Computed values

Formula  Symmetry  Case  Theory  Remark  Result  observed
MoTa2VO8  Cm  -  r2SCAN meta-GGA  -  largest atomic spin magnetic moment 1.691 Bohr magnetons  -
NbH(001) surface  I4/mmm  7.9 Å film  DFT (PBE)  doubtful: it includes the strain energy of another functional's geometry  E_surf 2.4 J/m²  -
GaAl3PSb2As  Pm  -  PBE+D4  -  CBM effective mass 0.17 m0  -
MgCdSSe  Pmm2  neutral Mg_Cd, 32-atom cell, from the pure elements  r2SCAN meta-GGA  -  E_form -1.5 eV  -
SnSi3O8  Immm  neutral Si vacancy (site 1 of 2), 36-atom cell  DFT (PBEsol)  doubtful: the moment doesn't fit the electron count, so bands are partly filled on this k-mesh  net spin magnetization integrated over the cell 3.852 Bohr magnetons; largest atomic spin magnetic moment 0.485 Bohr magnetons  -
Si2N2O  Cmc2_1  -  HSE06@PBE  -  calculated electronic band gap 6.4 eV  -
MoVS4  P-6m2  neutral H_i, 24-atom cell  PBE+D3(BJ)  -  density of states within about 0.4 eV of the Fermi energy 0.275 states/eV per atom  -
CdHgZnTe3(010) surface  Imm2  9.2 Å film  Stillinger-Weber (force field)  -  E_surf 0.6 J/m²  -
PtNi6(100) surface  C2/m  10.0 Å film  DFT (PBE)  -  density of states within about 0.2 eV of the Fermi energy 1.632 states/eV per atom; near-EF spin polarization -76.28 %; largest atomic spin magnetic moment 0.763 Bohr magnetons  -
GaAlS3  C2/m  -  DFT (PBEsol)  -  CBM effective mass 0.60 m0  -
rutile SnO2(001) surface  -  6.4 Å film  PBE0@PBE  -  ionization potential 8.6 eV  SnO2 (P42/mnm): ionisation energy = 7.9 eV (valence band maximum relative to vacuum)
RuIrSi4  R-3m  -  DFT-LDA  -  density of states within about 0.2 eV of the Fermi energy 0.407 states/eV per atom  -
ordered Ta3Sn0.5Ge0.5  Pm-3  Si_Ge, 1 in 4  DFT-LDA  doubtful  density of states within about 0.4 eV of the Fermi energy 0.891 states/eV per atom  -
ThOs2Si2(100) surface  I4/mmm  8.4 Å film  rVV10  -  work function Φ 4.5 eV  -
FeCoPd  I4mm  -  DFT (PBE)  -  density of states within about 0.2 eV of the Fermi energy 0.809 states/eV per atom; average vF 3.041 10⁵ m/s; near-EF spin polarization -65.18 %; largest atomic spin magnetic moment 2.848 Bohr magnetons  -
CdSbSe3  -  neutral Se vacancy in a sheet, 30-atom cell  DFT (PBEsol)  -  calculated largest eigenvalue gap in the neighborhood of the Fermi level 0.774 eV; calculated gap between the highest occupied and lowest unoccupied levels 0.774 eV  -